First-principles data

Crystal  System  Functional  d_min(Ir_ads···H_surf), nonbonded [angstrom]  Largest change in d(Ir–C) from the free to the adsorbed molecule [angstrom]
(1,3-cyclohexadiene)(methylcyclopentadienyl)iridium adsorbed on α-cristobalite SiO2(101) with 4.9 single silanols per nm²  not dissociated, surface concentration 0.61E14 cm-2  r2SCAN+rVV10  2.52  0.011